Computed values

PBE+D3 predicts that BaTm2ZnO5 (Pnma) (remark: of the electrons alone, at long wavelengths) has a refractive index of 2.12 and a birefringence of 0.0214.